Q: What does r2SCAN meta-GGA give for a (111)-oriented TaMoB₂ surface (#38) (slab: large)?
A: The adsorption energy of O by r2SCAN is -1.38 eV.

Q: What does r2SCAN meta-GGA give for a (110) slab of gupeiite (Fe₃Si)?
A: The adsorption energy of O by r2SCAN is -0.98 eV, the adsorption energy of N by r2SCAN is -0.94 eV and the adsorption energy of N less that of O by r2SCAN is 0.036 eV.

Task: estimate the r2SCAN meta-GGA result for a (100)-oriented Mn₃Co₄Si surface (#139).
Answer: adsorption energy of O by r2SCAN -1.16 eV, adsorption energy of N by r2SCAN -1.38 eV and adsorption energy of N less that of O by r2SCAN -0.224 eV

Q: What does r2SCAN meta-GGA give for a (110)-oriented B2 CoGa surface (#221)?
A: The adsorption energy of O by r2SCAN is 0.06 eV, the adsorption energy of N by r2SCAN is 0.24 eV and the adsorption energy of N less that of O by r2SCAN is 0.178 eV.